crystal	symmetry	system	theory	result
trigonal In3GaSe3S	P3m1, no. 156	under biaxial strain of -1% in the (0001) plane	PBE+D3(BJ)	energy relative to the unstrained cell 1.676 meV/atom; mean in-plane stress, positive in tension -0.899 GPa
cubic Cs2FeCdC6N6	Fm-3m, no. 225	-	LDA	formation energy -0.17 eV/atom